Simulation summary

With PET-OMat-S (machine-learned potential), we obtain for monoclinic CdMnS2 in No. 8 a bulk modulus of 56 GPa.
Calculations on trigonal ZrSSe in No. 156 with PBE+D3(BJ) yield a D_calc of 4.851 g/cm3, a mean NN distance of 2.598 angstrom, an a-axis length of 3.685 angstrom, a c-axis lattice parameter of 5.886 angstrom and a ⟨d⟩ from the Zr site to its 6 NNs of 2.622 angstrom.